{"compound": "trigonal Mg3SiGe2N3P3", "space_group": "P31m, #157", "method": "PBEsol", "static relative permittivity": 11.0}
{"compound": "tetragonal HfTiSiGeO8", "space_group": "I-4m2, #119", "method": "PBE", "static relative permittivity": 25.9}
{"compound": "orthorhombic CdMg3S2Se2", "space_group": "Cmm2, #35", "method": "PBEsol", "static relative permittivity": 7.6}
{"compound": "orthorhombic ordered Al0.75In0.25N", "space_group": "Pmmm, #47", "method": "PBEsol", "static relative permittivity": 54.1}
{"compound": "rhombohedral B12AsP", "space_group": "R3m, #160", "method": "PBEsol", "static relative permittivity": 8.0}
{"compound": "tetragonal potassium bifluoride", "space_group": "I4/mcm, #140", "method": "LDA", "static relative permittivity": 5.2}
{"compound": "tetragonal ordered Na0.5Li0.5H", "space_group": "P4/mmm, #123", "method": "PBE+D3(BJ)", "static relative permittivity": 56.0}
{"compound": "trigonal GaBP2", "space_group": "P3m1, #156", "method": "PBEsol", "remark": "doubtful", "static relative permittivity": 11.2}
{"compound": "trigonal AlGa2B3N3P3", "space_group": "P31m, #157", "method": "PBE", "remark": "doubtful", "static relative permittivity": 10.6}
{"compound": "cubic Ca3MgF8", "space_group": "Pm-3m, #221", "method": "PBEsol", "static relative permittivity": 9.8}
{"compound": "cubic ordered Sn0.75Si0.25C", "space_group": "P-43m, #215", "method": "LDA", "static relative permittivity": 12.8}
{"compound": "rhombohedral lithium nitrate", "space_group": "R-3c, #167", "method": "PBEsol", "static relative permittivity": 7.0}
{"compound": "monoclinic ordered Mg0.5Zn0.5Cl2", "space_group": "C2/m, #12", "method": "PBE+D3(BJ)", "static relative permittivity": 7.3}
{"compound": "tetragonal CsAgCl2", "method": "PBEsol", "static relative permittivity": 8.5}
{"compound": "monoclinic ordered AlAs0.25Sb0.75", "space_group": "Cm, #8", "method": "PBEsol", "remark": "doubtful", "static relative permittivity": 13.2}
{"compound": "trigonal Mg2CdZnO4", "space_group": "P3m1, #156", "method": "LDA", "remark": "doubtful", "static relative permittivity": 7.7}
{"compound": "rhombohedral Li7AgAuN3", "space_group": "R3m, #160", "method": "PBE", "remark": "doubtful", "static relative permittivity": 14.7}
{"compound": "rhombohedral AlInGa2O6", "space_group": "R3, #146", "method": "PBE", "static relative permittivity": 14.8}
{"compound": "monoclinic Y2TaNbO8", "space_group": "C2, #5", "method": "PBE", "static relative permittivity": 21.4}
{"compound": "tetragonal ordered Sc0.8In0.2N", "space_group": "I4/m, #87", "method": "PBE", "static relative permittivity": 47.2}
{"compound": "tetragonal Hf2ZrTiO8", "space_group": "I-42m, #121", "method": "PBE", "static relative permittivity": 52.7}
{"compound": "hexagonal Sc3CuS3Te2", "space_group": "P-62m, #189", "method": "PBE", "remark": "doubtful", "static relative permittivity": 10.2}
{"compound": "cubic BaSrHfTiO6", "space_group": "F-43m, #216", "method": "PBE", "static relative permittivity": 136.8}
{"compound": "monoclinic Al4AsPSb2", "space_group": "Cm, #8", "method": "PBE", "remark": "doubtful", "static relative permittivity": 12.7}